Relaxed structures from a DFT study of interstitial Zn at the Al core of the 30° Shockley partial in AlP (F-43m)

They can include metastable forms and reference structures, such as a clean host or a free molecule. Learned potentials proposed many of the starting structures, and made any amorphous part.

The defect in the perfect supercell (Al288P288Zn), relaxed in r2SCAN:
577
Lattice="20.1282 -18.9771 0 20.1282 18.9771 0 0 0 15.4947" pbc="T T T"
Al 20.129 -18.97 0.001
P 20.128 -16.597 0.001
Al 22.364 -15.809 0.001
P 15.657 -13.425 0.001
P 22.362 -13.437 0.001
Al 17.894 -12.639 0.001
Al 24.598 -12.648 0.002
P 11.182 -10.266 0
P 17.893 -10.269 0
P 24.591 -10.275 0.003
Al 13.419 -9.478 0
Al 20.129 -9.481 0.001
Al 26.823 -9.485 0.009
P 13.42 -7.107 0
P 20.133 -7.109 0
Al 8.944 -6.318 0
Al 15.657 -6.32 0
Al 22.369 -6.319 -0.001
Al 29.086 -6.322 0.01
P 8.944 -3.947 0
P 15.658 -3.949 0
P 22.369 -3.947 -0.001
P 29.084 -3.945 0.001
Al 4.47 -3.158 0
Al 11.182 -3.159 0
Al 17.895 -3.16 0
Al 24.606 -3.156 -0.001
Al 31.288 -3.072 0.04
P 4.469 -0.787 0
P 11.182 -0.788 0.001
P 17.895 -0.789 0
P 24.604 -0.784 0
P 38.021 -0.78 0
P 31.297 -0.715 0.023
Al 6.706 0 0
Al 13.419 0 0
Al 20.13 0.004 0
Al 26.84 0.01 0
Al 33.55 0.033 0.005
P 6.705 2.371 0.001
P 13.419 2.37 -0.001
P 20.13 2.376 0
P 26.838 2.382 0
P 33.548 2.401 0.003
Al 8.942 3.156 -0.001
Al 15.657 3.155 0.004
Al 22.365 3.169 0
Al 29.071 3.183 0.002
Al 35.787 3.183 0.002
P 8.937 5.525 -0.002
P 15.659 5.524 0.008
P 22.365 5.541 0
P 29.072 5.553 0.001
Al 11.175 6.301 0.013
Al 17.892 6.326 0.002
Al 24.601 6.333 0
Al 31.31 6.34 0.001
P 11.167 8.667 0.026
P 17.9 8.698 0.008
P 24.601 8.705 0
Al 13.447 9.416 0.046
Al 20.133 9.493 0.003
Al 26.836 9.499 0
P 20.126 11.866 0.001
P 26.835 11.87 0
Al 22.362 12.657 0
P 22.361 15.029 0
Al 17.889 15.823 -0.002
Al 19.009 -15.807 1.937
P 19.009 -13.435 1.937
P 25.717 -13.44 1.938
Al 14.537 -12.638 1.938
Al 21.245 -12.646 1.938
P 14.537 -10.267 1.937
P 21.243 -10.274 1.938
P 27.944 -10.279 1.94
Al 10.063 -9.478 1.937
Al 16.774 -9.48 1.937
Al 23.479 -9.483 1.94
P 10.063 -7.107 1.937
P 16.776 -7.109 1.937
P 23.488 -7.111 1.936
P 30.191 -7.129 1.941
Al 12.301 -6.319 1.937
Al 19.013 -6.321 1.936
Al 25.725 -6.32 1.935
Al 32.416 -6.321 1.935
P 5.589 -3.946 1.937
P 12.301 -3.948 1.937
P 19.014 -3.95 1.936
P 25.724 -3.947 1.936
P 32.423 -3.945 1.93
Al 7.826 -3.158 1.937
Al 14.539 -3.16 1.937
Al 21.25 -3.158 1.936
Al 27.959 -3.154 1.937
Al 34.662 -3.155 1.933
P 1.117 -0.785 1.938
P 7.826 -0.787 1.937
P 14.539 -0.789 1.937
P 21.249 -0.786 1.936
P 27.956 -0.779 1.939
P 34.663 -0.782 1.936
Al 3.353 0.005 1.937
Al 10.064 0.002 1.937
Al 16.777 -0.002 1.938
Al 23.485 0.006 1.936
Al 36.9 0.009 1.936
P 3.353 2.377 1.938
P 10.064 2.373 1.937
P 16.778 2.368 1.939
P 23.484 2.378 1.936
P 30.186 2.409 1.947
P 36.901 2.382 1.937
Al 5.59 3.166 1.937
Al 12.305 3.155 1.939
Al 19.012 3.165 1.938
Al 25.719 3.172 1.937
Al 32.428 3.183 1.941
P 12.307 5.525 1.943
P 19.012 5.537 1.938
P 25.719 5.544 1.937
P 32.428 5.553 1.939
Al 7.826 6.326 1.936
Al 14.546 6.3 1.95
Al 21.248 6.33 1.937
Al 27.953 6.34 1.938
P 21.25 8.703 1.939
P 27.955 8.711 1.937
Al 16.789 9.492 1.944
Al 23.485 9.496 1.937
P 16.766 11.865 1.932
P 23.481 11.868 1.937
Al 19.005 12.656 1.935
Al 25.717 12.66 1.937
P 19.005 15.03 1.936
Al 21.243 15.82 1.937
Al 30.18 0.044 1.957
P 14.565 8.671 1.98
Al 10.054 9.468 1.951
Al 20.126 -18.971 3.874
P 20.127 -16.599 3.874
Al 22.363 -15.809 3.874
P 15.654 -13.433 3.874
P 22.363 -13.437 3.874
Al 17.891 -12.644 3.874
Al 24.6 -12.648 3.874
P 11.182 -10.267 3.874
P 17.89 -10.273 3.874
P 24.597 -10.275 3.875
Al 13.419 -9.479 3.874
Al 20.126 -9.483 3.874
Al 26.832 -9.484 3.876
P 13.42 -7.108 3.874
P 20.131 -7.111 3.873
P 26.839 -7.112 3.874
Al 8.944 -6.317 3.874
Al 15.657 -6.321 3.874
Al 22.368 -6.32 3.873
Al 29.074 -6.321 3.875
P 8.945 -3.946 3.874
P 15.658 -3.95 3.873
P 22.368 -3.948 3.873
P 29.075 -3.948 3.873
P 35.779 -3.947 3.871
Al 4.47 -3.156 3.874
Al 11.182 -3.158 3.874
Al 17.895 -3.162 3.873
Al 24.604 -3.157 3.873
Al 31.309 -3.154 3.873
P 4.472 -0.785 3.874
P 11.183 -0.787 3.874
P 17.896 -0.792 3.873
P 24.601 -0.784 3.874
P 31.308 -0.779 3.875
P 38.017 -0.784 3.873
Al 6.708 0.005 3.874
Al 13.421 -0.002 3.875
Al 20.131 0.003 3.873
Al 26.836 0.009 3.875
Al 33.545 0.01 3.874
P 6.709 2.377 3.874
P 13.422 2.368 3.876
P 20.131 2.375 3.873
P 26.836 2.382 3.875
P 33.545 2.383 3.874
Al 8.947 3.166 3.873
Al 15.661 3.154 3.878
Al 22.366 3.168 3.873
Al 29.067 3.186 3.881
Al 35.782 3.172 3.874
P 8.947 5.538 3.873
P 15.665 5.524 3.883
P 22.366 5.54 3.873
P 29.07 5.556 3.877
Al 11.185 6.324 3.874
Al 17.896 6.327 3.876
Al 24.601 6.334 3.873
Al 31.309 6.34 3.876
P 11.186 8.697 3.881
P 17.901 8.701 3.879
P 24.603 8.706 3.874
Al 13.419 9.491 3.885
Al 20.134 9.494 3.876
Al 26.837 9.501 3.873
P 13.416 11.865 3.868
P 20.124 11.867 3.873
P 26.835 11.872 3.874
Al 15.651 12.658 3.871
Al 22.361 12.658 3.874
P 22.361 15.03 3.874
Al 17.888 15.821 3.873
Al 19.008 -15.808 5.811
P 19.009 -13.436 5.811
P 25.72 -13.437 5.81
Al 14.536 -12.643 5.811
Al 21.245 -12.646 5.81
P 14.536 -10.271 5.811
P 21.244 -10.274 5.81
P 27.956 -10.275 5.81
Al 10.063 -9.477 5.811
Al 16.773 -9.482 5.811
Al 23.479 -9.484 5.81
P 10.063 -7.106 5.81
P 16.776 -7.111 5.811
P 23.484 -7.111 5.811
P 30.193 -7.112 5.811
Al 12.301 -6.318 5.811
Al 19.013 -6.322 5.811
Al 25.72 -6.32 5.811
Al 32.428 -6.322 5.811
P 19.014 -3.951 5.811
P 5.589 -3.945 5.811
P 12.301 -3.948 5.811
P 25.721 -3.948 5.811
P 32.427 -3.947 5.811
Al 7.826 -3.156 5.81
Al 14.539 -3.162 5.811
Al 21.249 -3.159 5.811
Al 27.957 -3.156 5.811
Al 34.663 -3.155 5.811
P 1.116 -0.784 5.811
P 7.827 -0.785 5.811
P 14.54 -0.792 5.81
P 21.248 -0.787 5.811
P 27.956 -0.784 5.811
P 34.663 -0.783 5.811
Al 3.353 0.006 5.811
Al 10.065 0.004 5.81
Al 16.778 -0.005 5.811
Al 23.483 0.006 5.811
Al 30.191 0.011 5.811
Al 36.9 0.007 5.811
P 3.354 2.378 5.811
P 10.065 2.376 5.81
P 16.781 2.364 5.811
P 23.483 2.378 5.811
P 30.189 2.385 5.811
P 36.9 2.38 5.811
Al 5.591 3.167 5.81
Al 12.303 3.162 5.811
Al 19.014 3.164 5.811
Al 25.717 3.172 5.811
Al 32.427 3.173 5.811
P 12.303 5.534 5.81
P 19.016 5.536 5.811
P 25.718 5.545 5.811
P 32.427 5.545 5.811
Al 7.829 6.329 5.81
Al 14.54 6.324 5.811
Al 21.25 6.331 5.811
Al 27.951 6.345 5.811
P 14.542 8.698 5.811
P 21.253 8.703 5.811
P 27.954 8.714 5.811
Al 10.065 9.492 5.81
Al 16.777 9.493 5.811
Al 23.486 9.496 5.811
P 16.769 11.867 5.811
P 23.48 11.868 5.811
Al 19.006 12.657 5.811
Al 25.717 12.66 5.811
P 19.006 15.03 5.811
Al 21.243 15.82 5.811
Al 20.126 -18.971 7.747
P 20.127 -16.599 7.747
Al 22.363 -15.809 7.747
P 15.654 -13.433 7.747
P 22.363 -13.437 7.747
Al 17.891 -12.644 7.747
Al 24.6 -12.648 7.747
P 11.182 -10.267 7.747
P 17.89 -10.273 7.747
P 24.597 -10.275 7.746
Al 13.419 -9.479 7.747
Al 20.126 -9.483 7.747
Al 26.832 -9.484 7.745
P 13.42 -7.108 7.747
P 20.131 -7.111 7.748
P 26.839 -7.112 7.747
Al 8.944 -6.317 7.747
Al 15.657 -6.321 7.747
Al 22.368 -6.32 7.748
Al 29.074 -6.321 7.746
P 8.945 -3.946 7.747
P 15.658 -3.95 7.748
P 22.368 -3.948 7.748
P 29.075 -3.949 7.748
P 35.779 -3.947 7.75
Al 4.47 -3.156 7.747
Al 11.182 -3.158 7.747
Al 17.895 -3.162 7.748
Al 24.604 -3.157 7.748
Al 31.309 -3.154 7.748
P 4.471 -0.784 7.747
P 11.183 -0.787 7.747
P 17.896 -0.792 7.748
P 24.601 -0.784 7.747
P 31.308 -0.779 7.746
P 38.017 -0.784 7.748
Al 6.708 0.005 7.747
Al 13.421 -0.002 7.746
Al 20.131 0.003 7.748
Al 26.836 0.009 7.746
Al 33.545 0.01 7.748
P 6.709 2.377 7.747
P 13.422 2.368 7.745
P 20.131 2.375 7.748
P 26.836 2.382 7.746
P 33.545 2.382 7.747
Al 8.947 3.166 7.748
Al 15.66 3.154 7.744
Al 22.366 3.168 7.748
Al 29.067 3.186 7.74
Al 35.782 3.172 7.747
P 8.947 5.538 7.748
P 15.665 5.524 7.738
P 22.366 5.54 7.748
P 29.07 5.556 7.744
Al 11.185 6.324 7.747
Al 17.896 6.327 7.746
Al 24.601 6.334 7.748
Al 31.309 6.34 7.745
P 11.186 8.697 7.74
P 17.901 8.701 7.743
P 24.603 8.706 7.747
Al 13.419 9.491 7.737
Al 20.134 9.494 7.746
Al 26.837 9.501 7.748
P 20.124 11.867 7.748
P 26.835 11.871 7.747
Al 22.361 12.658 7.748
P 22.361 15.03 7.747
Al 17.888 15.821 7.748
P 13.416 11.865 7.754
Al 15.651 12.658 7.75
P 14.565 8.671 9.642
Al 19.009 -15.807 9.684
P 19.009 -13.435 9.684
P 25.717 -13.44 9.683
Al 14.537 -12.638 9.683
Al 21.245 -12.646 9.683
P 14.537 -10.267 9.684
P 21.243 -10.274 9.683
P 27.944 -10.279 9.681
Al 10.063 -9.478 9.684
Al 16.774 -9.48 9.684
Al 23.479 -9.483 9.681
P 10.063 -7.107 9.684
P 16.776 -7.109 9.684
P 23.488 -7.111 9.685
P 30.191 -7.129 9.68
Al 12.301 -6.319 9.684
Al 19.013 -6.321 9.685
Al 25.725 -6.32 9.686
Al 32.415 -6.321 9.686
P 5.589 -3.946 9.684
P 12.301 -3.948 9.684
P 19.014 -3.95 9.685
P 25.723 -3.947 9.685
P 32.423 -3.945 9.691
Al 7.826 -3.158 9.684
Al 14.539 -3.16 9.684
Al 21.25 -3.158 9.685
Al 27.959 -3.154 9.684
Al 34.661 -3.155 9.688
P 1.117 -0.785 9.683
P 7.826 -0.787 9.684
P 14.539 -0.789 9.684
P 21.249 -0.786 9.685
P 27.956 -0.779 9.682
P 34.663 -0.782 9.686
Al 3.353 0.005 9.684
Al 10.064 0.002 9.684
Al 16.777 -0.002 9.683
Al 23.485 0.006 9.685
Al 30.18 0.044 9.665
Al 36.9 0.009 9.685
P 3.353 2.377 9.683
P 10.064 2.373 9.684
P 16.778 2.368 9.682
P 23.484 2.378 9.685
P 30.186 2.409 9.674
P 36.901 2.382 9.684
Al 5.59 3.166 9.684
Al 12.305 3.155 9.682
Al 19.012 3.165 9.684
Al 25.719 3.172 9.684
Al 32.428 3.183 9.68
P 12.307 5.524 9.678
P 19.012 5.537 9.683
P 25.719 5.544 9.684
P 32.428 5.553 9.682
Al 7.826 6.326 9.685
Al 14.546 6.301 9.672
Al 21.248 6.33 9.684
Al 27.953 6.34 9.683
P 21.25 8.703 9.683
P 27.955 8.711 9.684
Al 10.054 9.467 9.67
Al 16.788 9.492 9.678
Al 23.485 9.496 9.684
P 16.765 11.865 9.689
P 23.481 11.868 9.684
Al 19.004 12.656 9.686
Al 25.717 12.66 9.684
P 19.006 15.03 9.685
Al 21.243 15.82 9.684
Al 20.129 -18.97 11.62
P 20.128 -16.597 11.62
Al 22.364 -15.809 11.62
P 15.657 -13.425 11.62
P 22.362 -13.437 11.62
Al 17.894 -12.639 11.62
Al 24.598 -12.648 11.619
P 11.182 -10.266 11.621
P 17.893 -10.269 11.621
P 24.591 -10.276 11.618
Al 13.419 -9.478 11.621
Al 20.129 -9.481 11.621
Al 26.823 -9.485 11.611
P 13.42 -7.107 11.621
P 20.133 -7.109 11.621
P 26.849 -7.112 11.624
Al 8.944 -6.318 11.621
Al 15.657 -6.32 11.621
Al 22.369 -6.319 11.622
Al 29.086 -6.322 11.611
P 8.944 -3.947 11.621
P 15.658 -3.949 11.621
P 22.369 -3.947 11.622
P 29.084 -3.945 11.62
P 35.778 -3.945 11.629
Al 4.47 -3.158 11.621
Al 11.182 -3.159 11.621
Al 17.895 -3.16 11.621
Al 24.606 -3.156 11.622
Al 31.288 -3.072 11.582
P 4.469 -0.787 11.621
P 11.182 -0.788 11.62
P 17.895 -0.789 11.621
P 24.604 -0.784 11.621
P 38.021 -0.78 11.621
P 31.297 -0.715 11.598
Al 6.706 0 11.621
Al 13.419 0 11.621
Al 20.13 0.004 11.621
Al 26.84 0.01 11.621
Al 33.55 0.033 11.616
P 6.704 2.371 11.621
P 13.419 2.37 11.622
P 20.13 2.376 11.621
P 26.838 2.382 11.621
P 33.548 2.401 11.618
Al 8.941 3.156 11.622
Al 15.657 3.155 11.617
Al 22.365 3.169 11.621
Al 29.071 3.183 11.619
Al 35.787 3.183 11.619
P 8.936 5.525 11.623
P 15.659 5.524 11.613
P 22.365 5.541 11.621
P 29.072 5.553 11.62
Al 11.174 6.3 11.607
Al 17.892 6.325 11.62
Al 24.601 6.333 11.621
Al 31.31 6.34 11.62
P 11.166 8.666 11.594
P 17.9 8.698 11.613
P 24.601 8.705 11.621
Al 13.445 9.416 11.576
Al 20.133 9.493 11.618
Al 26.836 9.499 11.621
P 13.413 11.861 11.629
P 20.126 11.866 11.621
P 26.835 11.87 11.621
Al 15.658 12.655 11.634
Al 22.362 12.657 11.621
P 22.361 15.029 11.621
Al 17.889 15.823 11.623
Al 19.02 -15.794 13.558
P 25.704 -13.45 13.558
P 19.015 -13.425 13.558
Al 14.538 -12.637 13.558
Al 21.25 -12.64 13.558
P 14.538 -10.267 13.558
P 21.247 -10.269 13.558
P 27.9 -10.305 13.558
Al 10.063 -9.478 13.558
Al 16.775 -9.479 13.558
Al 23.482 -9.481 13.558
P 10.063 -7.107 13.558
P 16.776 -7.108 13.558
P 23.49 -7.109 13.558
P 30.203 -7.118 13.558
Al 12.301 -6.318 13.558
Al 19.014 -6.32 13.558
Al 25.728 -6.318 13.558
Zn 32.434 -5.835 13.558
P 5.588 -3.947 13.558
P 12.301 -3.948 13.558
P 19.014 -3.949 13.558
P 25.727 -3.946 13.558
P 32.428 -3.622 13.558
Al 7.826 -3.158 13.558
Al 14.539 -3.16 13.558
Al 21.25 -3.157 13.558
Al 27.963 -3.155 13.558
Al 34.709 -3.072 13.558
P 1.114 -0.787 13.558
P 7.826 -0.787 13.558
P 14.539 -0.789 13.558
P 21.249 -0.785 13.558
P 27.959 -0.781 13.558
P 34.691 -0.715 13.558
Al 3.35 0.002 13.558
Al 10.064 0 13.558
Al 16.776 0.001 13.558
Al 23.485 0.007 13.558
Al 30.187 0.033 13.558
Al 36.925 0.043 13.558
P 3.348 2.372 13.558
P 10.064 2.371 13.558
P 16.775 2.372 13.558
P 23.484 2.379 13.558
P 30.189 2.401 13.558
P 36.913 2.408 13.558
Al 5.584 3.157 13.558
Al 12.301 3.164 13.558
Al 19.01 3.166 13.558
Al 25.72 3.172 13.558
Al 32.429 3.183 13.558
P 12.301 5.536 13.558
P 19.009 5.538 13.558
P 25.719 5.544 13.558
P 32.429 5.553 13.558
Al 7.811 6.301 13.558
Al 14.553 6.3 13.558
Al 21.246 6.331 13.558
Al 27.954 6.34 13.558
P 14.569 8.666 13.558
P 21.247 8.703 13.558
P 27.955 8.711 13.558
Al 10.007 9.412 13.557
Al 16.792 9.468 13.558
Al 23.483 9.495 13.558
Al 12.298 10.744 13.559
P 16.776 11.848 13.558
P 23.481 11.867 13.558
Al 19.01 12.655 13.558
Al 25.717 12.659 13.558
P 19.006 15.027 13.558
Al 21.243 15.818 13.558
P 26.849 -7.112 15.492
P 35.778 -3.945 15.487
P 13.414 11.861 15.488
Al 15.659 12.656 15.482
